DFT results

Task: estimate the DFT-PBEsol result for Pb3SnSe2Te2 (space group P1).
Answer: calculated widest gap near the Fermi level 0.247 eV and calculated gap between filled and empty levels 0.247 eV

Task: estimate the DFT-PBEsol result for W incorporated on the Nb sublattice (WNb) in Nb₂CuC MAX phase (sublattice concentration 1/16).
Answer: density of states within about 0.4 eV of the Fermi level 0.645 states/eV per atom